At the r2SCAN+rVV10 level, a loss peak (mostly the O-H stretch of weakly hydrogen-bonded OH bonded to Si; the higher in wavenumber of 2 such) in the infrared difference spectrum (after less before, reacting groups only, field normal to the surface, 20 cm-1 line width) of the step O-H* + BCl3 → O-BCl2* + HCl on low-cristobalite SiO2(101) (single-silanol coverage: 4.9 nm⁻²) (supercell cross-section 1.6 nm²) (remark: such values missed their lab check in r2SCAN+rVV10; the product may have lower forms) shows an ω_harm of 3773 cm⁻¹.
At the PBEsol level, the band of the Hf-F stretch of F bonded to Hf and Mo (the higher in wavenumber of 2 such; 2 modes per cell) at the reacting site before the step O-MoF5* + H2O → O-MoF4(OH)* + HF (earlier: MoF6 binds at O-H and loses F as HF) on hydroxylated m-HfO2(-111) with 2.3 terminal and 2.3 bridging OH groups per nm² (supercell cross-section 1.3 nm²) (remark: such values missed their lab check in r2SCAN+rVV10; other bonds also changed, which the equation doesn't show; less sure, as it couples to atoms that were held) shows an intensity-weighted band centre (harmonic) of 456 cm⁻¹.